First-principles data

monoclinic Pb$_3$Ti$_2$SnO$_9$ (Cm, monoclinic), uniaxial [001] strain of -1%
functional: MACE-MPA-0 (machine-learned potential)
E(ε) − E(0): 0.358 meV atom⁻¹
stress along the uniaxial loading direction (positive for tension): -0.786 GPa

B1 LiH, under biaxial strain of -3.6% in the (111) plane
functional: PBE+D2
E(ε) − E(0): 9.266 meV atom⁻¹
mean in-plane stress (negative in compression): -6.189 GPa

monoclinic Nb$_6$C$_5$ (C2/m, monoclinic), under biaxial strain of -2.4% in the (001) plane
functional: SevenNet-l3i5 (machine-learned potential)
E(ε) − E(0): 16.36 meV atom⁻¹
mean in-plane stress (negative in compression): -8.969 GPa

La2TiO5 (Pnma), -1% uniaxial strain along [100]
functional: PET-OMat-S (machine-learned potential)
E(ε) − E(0): 0.529 meV atom⁻¹
stress along the uniaxial loading direction (positive for tension): -1.082 GPa